Computed values

* Ir5Rh [Amm2], (110) surface plane, 6.9 Å slab: HSE06 hybrid DFT theoretical band gap 0.00 eV
* chalcopyrite ZnSnSb2, P_Sn, 1 out of 8: SG4 theoretical E_gap (HOMO-LUMO) 0.000 eV
* LaRhSb2 [P4/nmm]: DFT (PBEsol) volume per atom 24.2 Å³ per atom
* AgHg2InS4 [I-42m], neutral O_i, simulation box of 32 atoms: HISS+SOC theoretical widest band gap in the vicinity of the Fermi level 1.474 eV, theoretical E_gap (HOMO-LUMO) 1.474 eV
* NaCu4S4 [P-3m1]: r2SCAN meta-GGA cell parameter a 3.795 Å, unit-cell edge length c 12.05 Å, D_calc 4.479 g/cc, mean NN distance 2.288 Å, minimum nearest-neighbour distance 2.097 Å; vs lab value: a = 3.83, c = 12.07 Å
* SnPSe3 [Pc], Si substituting for P (site 1 of 2), 1 in 8: r2SCAN meta-GGA (remark: doubtful: this method may have relaxed the cell to another structure than the given one) energy of substitution -0.30 eV
* V8Pt [I4/mmm], (101) surface, 5.7 Å film: r2SCAN meta-GGA E_surf 2.90 J/m^2
* RuIrCu2Al8 [C222], Ga_Al (next to 11 Al, 2 Cu, 1 Ir and 1 Ru), 1 out of 24: r2SCAN meta-GGA D(E) averaged from about 0.4 eV below to about 0.4 eV above E_F 0.356 states/eV per atom